DFT results

the gas-phase reaction RuF3 + H2 → RuHF2 + HF was studied in ωB97M-V//PBE0-D3(BJ) (remark: not checked against measurements; oxidative addition wasn't searched), where its HTS − ΣH(separated reactants) at 298 K, one step equals 43.4 kJ/mol, its apparent Gibbs free energy barrier of the single step at 298 K and 1 bar, relative to infinitely separated reactants equals 78 kJ/mol, its apparent Gibbs free energy barrier of the single step at 500 K and 1 bar, relative to infinitely separated reactants equals 103 kJ/mol and its apparent Gibbs free energy barrier of the single step at 700 K and 1 bar, relative to infinitely separated reactants equals 128 kJ/mol.

inward diffusion of N at the Mo(110) surface (the most weakly bound atom of an adsorbed layer of 5.3 N atoms/nm² (3 per cell), with the others left on the surface, from its most stable site up to 2.15 Å deep to that 2.15 to 4.3 Å deep) was studied in RPBE on rescaled rev-vdW-DF2 geometries (remark: not checked against measurements), where its effective barrier for the overall process, ZPE not included equals 1.45 eV.

a zero-bias MIM junction of FE Hf₀.₅Zr₀.₅O₂(111) (Pca2_1) with Ru(0001) on both sides (d = 6 cation planes, ordered cation sublattice, hcp Ru strained to be commensurate with the film, one domain, abrupt junctions, P referred to cubic fluorite, added N to outermost cation ratio of 1/2 at the top junction, P↓ (away from the top)) was studied in r2SCAN+rVV10 (remark: not checked against measurements), where its polarization along the film normal for the mid-film structure at zero electric field, with respect to cubic fluorite equals 30.7 μC cm⁻², its electric displacement field (D) at the film midplane equals 30.4 μC cm⁻², its mid-film strain along the film normal, referenced to bulk with identical in-plane lattice constants equals 0.0 % and its mean out-of-plane polar cation–anion displacement δz in the bulk crystal equals 0.17 Å.

Within rev-vdW-DF2//r2SCAN+rVV10, the reaction [C5H6O2]H* + Ta(NMe2)5 → [C5H6O2]Ta(NMe2)4* + HNMe2 (Ta(NMe2)5 = pentakis(dimethylamido)tantalum) at a full inhibitor layer of acetylacetone (enol) (bound by Hacac → C5H7O2* + ½ H2; 2.5 per nm²) on bare Ru(0001) (1.57 nm² cell) (remark: not checked against measurements) is found to have a reaction energy with the products still adsorbed, referenced to the separated reactants of -1.01 eV and an overall energy change of reaction from isolated reactants to isolated products of -0.46 eV.

A top Si atom (originally bonded to 4 O) carrying 3 hfac (the surface has 3 H on its O atoms) on a-SiO₂ carrying 1.4 free OH nm⁻² (1.45 nm² slab cell) was studied in r2SCAN+rVV10 (remark: a state may be metastable; another bridge of the slab opens too; crowded by its periodic images; one patch of a glass that a learned potential made; the site is in a strained three-membered ring; the surface is metastable, as it has a lower form), where its Bader charge of the Si atom equals 3.37 e, its total Bader charge of the ligands equals -2.58 e, its displacement of the Si atom toward the vacuum equals 2.48 Å, its minimum Si-surface bond length equals 1.65 Å and its number of unbroken bonds between the Si atom and the surface equals 1.

Within DD-PBE0 + transition-state theory with r2SCAN prefactors, an interstitially incorporated H₂ molecule in underdense amorphous InGaZnO₄ (density 4.75 g cm⁻³) (mean over sites beside voids) (remark: a learned potential made the glass; not checked against measurements) is found to have a log₁₀(k/s⁻¹), H₂ to M–H + hydroxyl via the lowest barrier, charge state 0, 100 °C of 6.5, a log₁₀(k/s⁻¹), H₂ to M–H + hydroxyl via the lowest barrier, charge state 0, 250 °C of 7.9 and a log₁₀(k/s⁻¹), H₂ to M–H + hydroxyl via the lowest barrier, charge state 0, 400 °C of 8.6.

Within ωB97M-V//ωB97X-D3(BJ), the gas-phase dissociation BMeCl⁺ → BMe⁺ + Cl (remark: not checked against measurements) is found to have a dissociation energy at 0 K of 6.26 eV.

Within r2SCAN+rVV10, GeF4 adsorbed on hydroxylated α-Al2O3(0001), with 15.3 bridging OH per nm² (coverage 0.73 per nm², intact) is found to have a net QTAIM charge of the adsorbate of -0.22 e and an adsorption-induced vacuum level shift of 1.10 eV.

Within transition-state theory on r2SCAN+rVV10, the reaction [C5HF6O2]* + HfCp(NMe2)3 → NMe2* + [C5HF6O2]Hf(C5H5)(NMe2)2* (HfCp(NMe2)3 = (cyclopentadienyl)tris(dimethylamido)hafnium) at a full inhibitor layer of hexafluoroacetylacetone (enol) (bound by Hhfac + OH* → C5HO2F6* + H2O; 2.5 per nm²), less one molecule per cell, on amorphous HfO₂ with 6.7 OH/nm² (1.19 nm² slab cell, gas phase at 10 Pa) (remark: not checked against measurements; from a constrained structure, not a true saddle; one patch of a glass that a learned potential made; the product can fall back, so it assumes a further step that takes 1 s; the reference layer relaxed to a lower form; with estimated vibrations) is found to have a log10(r_net / s⁻¹) per site at 150 °C, competing reactions neglected of -19.3, a log10(r_net / s⁻¹) per site at 250 °C, competing reactions neglected of -18.7 and a log10(r_net / s⁻¹) per site at 350 °C, competing reactions neglected of -19.0.

Na on In's site in InAl7N8 [Cm] (an ordered alloy) was studied in DFT-r2SCAN (remark: this charge state isn't settled), where its Bader charge of the Na atom in charge state +4 equals 0.86 e and its Bader charge of the Na atom in charge state -2 equals 0.80 e.

Within HSE06-D3(BJ)//r2SCAN+rVV10, the etch step (*Si)2(*SiBr)SiBr + Br2(g) → (*Si)(*SiBr)SiBr2 + *SiBr (Br2 breaking the Si-Si back bond) on Si(100)(2×1)-Br, one Br atop each dimer atom (1.18 nm² slab cell) (remark: not checked against measurements) is found to have a reactant adsorption energy before reaction (negative means binding) of -0.28 eV and an E(product) − E(separated reactants) of -0.17 eV.

Within r2SCAN+rVV10, a free-standing (101) slab of polar orthorhombic (Pca21) ZrO₂ with 8 cation layers (polar direction c, 37 Å² surface cell with 1 H⁺ attached to the negative face and 1 OH⁻ to the positive face) (remark: not checked against measurements) is found to have a fraction of the bulk polar displacement present at the slab centre, along the bulk polar direction of 112 %, an in-plane cation–anion polar displacement magnitude δ∥ at the film center of 0.224 Å and a polar shift of the cation sublattice against the anion sublattice at the slab center, toward the positive face of 0.234 Å.

Within BEEF-vdW on rev-vdW-DF2 geometries, an ordered monolayer of the phosphonic acid C12H27O3P (R-PO(OH)2 → RPO3* + H2, R = dodecyl) on unmodified copper (100) (areal density 4.51 nm⁻², 2-molecule supercell) (remark: not checked against measurements) is found to have a reaction energy per molecule relative to the uncoated surface and gas-phase molecules (negative = favorable) of -1.32 eV and a surface work function prior to functionalisation of 4.73 eV.

Within detailed balance with unit sticking on rev-vdW-DF2, BF₃ adsorbed on the Rh(211) surface (remark: this method missed its lab check on binding energies) is found to have a log10 of the desorption rate constant in s⁻¹ at 200 °C of 12.4, a log10 of the desorption rate constant in s⁻¹ at 300 °C of 12.7 and a log10 of the desorption rate constant in s⁻¹ at 400 °C of 12.8.

a rutile (101) TiO₂/SiO₂ SL (period of 1 + 3 cation planes, relaxed to zero stress, P21, referred to the parent rutile axes) was studied in DFT (LDA) (remark: the same calculation in r2SCAN+rVV10 missed its lab check; functionals disagree on how polar it is; the cell is polar, so this may be a frozen ferroelectric's response; undoped rutile TiO2 comes out much too soft), where its soft phonon frequency for polarization along a equals 110 1/cm, its polar soft-mode frequency ωSM along b equals 100 1/cm, its frequency of the c-polarised soft phonon equals 110 1/cm, its proportion of the ionic dielectric response along a arising from the soft phonon equals 0.61, its soft-mode fraction of the ionic dielectric constant along b equals 0.69 and its soft-mode share of the c-axis lattice permittivity equals 0.17.

Within r2SCAN on r2SCAN+rVV10 geometries, one NO molecule in fluorosilicate glass (SiOF) with 7% F (modelled as Si36F8O68) (at one cell's bottleneck, in a ring of 9 Si and 9 O atoms, centred 1.58 Å from the nearest atom of the undisturbed glass, closest contact N to F 2.38 Å) (remark: not checked against measurements; the glass is a bond-switching model; the search can miss sites where the gas takes an electron or reacts; a lower path may be missing) is found to have an activation energy of permeability (peak of the lowest-barrier path across the glass, gas-phase reference) of 0.84 eV and a diffusion energy barrier ΔE_diff (top of the easiest pathway through the glass, with the lowest-energy site as zero) of 0.98 eV.

A Ga atom (with a share of the trapped electrons; neighbours O at 1.90, 1.90 and 1.91 Å; nearest metal In at 2.68 Å; 1.75 Å from the defect) at an O vacancy holding one H (charge -1; as H on metal; the missing O was bonded to 1 In and 2 Ga; nearest metals In at 1.6 Å, Ga at 1.7 Å, Ga at 2.0 Å, Zn at 3.4 Å and In at 3.8 Å) in amorphous phase of In-Ga-Zn-O with 1:2:1 cation stoichiometry was studied in r2SCAN ΔSCF (remark: not checked against measurements; a learned potential made the glass; metals trap two of the electrons, and in HSE06 such forms are almost never as stable as charge +1; without the cell's charged background, about 0.2 eV higher per unit of positive charge), where its Ga 2p BE shift vs. mean Ga BE of the defect-free film equals -0.50 eV.

Within optB88-vdW//r2SCAN+rVV10, the reaction MoO2Cl* + H2 → MoHO2* + HCl on TiN(111), with a full layer of O in the places of the next N, and H on one O in three, carrying the product of O-H* + MoO2Cl2 → O-MoO2Cl* + HCl (0.93 nm² cell) (remark: not checked against measurements; a structure isn't fully relaxed; includes a surface proton's move) is found to have an activation energy from the adsorbed state of 1.50 eV.

F at an interstitial site in Ni₂Si [Pnma, #62] (most stable position, F coordination: 1 Si + 3 Ni) was studied in DFT-r2SCAN, where its lowest of the three local vibrational mode energies of F (host atoms fixed) equals 30 meV, its ħω_2 of F in the frozen host (ω1 ≤ ω2 ≤ ω3) equals 39 meV and its ħω_max of the three F modes (fixed host) equals 51 meV.

Within DFT-r2SCAN, an O vacancy (charge +2) in amorphous In-Ga oxide (In:Ga = 2:1) (remark: not checked against measurements; a learned potential made the glass; without the cell's charged background, about 0.2 eV higher per unit of positive charge; with the core hole its sign may differ; some sites aren't minima in HSE06; some sites include a lasting rearrangement of the glass) is found to have a ΔBE(O 1s) (initial state, with defect minus without for the same atoms, mean over O at r ≤ 4 Å from the defect, 7-site average) of 0.23 eV, an initial-state O 1s BE shift (avg. over O within 4 Å of the defect vs. same atoms without it, min. of 7 sites) of 0.13 eV and a ΔBE(O 1s) (initial state, with defect minus without for the same atoms, mean over O at r ≤ 4 Å from the defect, max over 7 sites) of 0.33 eV.

the palladium–lanthanum neutral-atom pair in isolation (zero of energy at infinitely separated atoms, lowest electronic state obtained) was studied in scalar-relativistic CCSD(T) (remark: not checked against measurements), where its E_int at R = 2 Å equals -1.999 eV and its E_int at R = 2.2 Å equals -3.343 eV.

Within HSE06 on r2SCAN geometries, an O atom (bonded to 1 In and 3 Zn at 1.98 to 2.15 Å) in amorphous In-Zn-O with In:Zn = 1:1 (defect-free quenched configuration #2) (remark: such values missed their lab check; a learned potential made the glass) is found to have an oxygen-17 quadrupolar coupling C_Q of 2.07 MHz.

polar orthorhombic (Pca21) ZrO2 with Gd on 12.5% of the cation sites, Si on 6.25% of the cation sites and compensating vacancies on 3.12% of the O sites (stress-free, one quasi-random Zr26Gd4Si2O62 cell, single domain, axis 1 the long one and 3 along the polarization as counted from fluorite) was studied in r2SCAN+rVV10 (remark: not checked against measurements; the polar phase is strongly distorted), where its elastic constant C11 equals 290 GPa, its elastic constant C22 equals 355 GPa, its elastic constant C33 equals 342 GPa, its elastic constant C23 equals 119 GPa, its elastic constant C13 equals 103 GPa and its elastic constant C12 equals 122 GPa.

polar orthorhombic (Pca21) HfO2 with Mg on 3.12% of the cation sites and compensating vacancies on 1.56% of the O sites (clamped to the polar phase's (111) plane at +2% biaxial strain, in its own lowest orientation, one quasi-random Hf31MgO63 cell) was studied in HSE06 on r2SCAN+rVV10 geometries (remark: not checked against measurements), where its ΔE relative to the polar Pca2_1 film equals 0.0 meV per formula unit.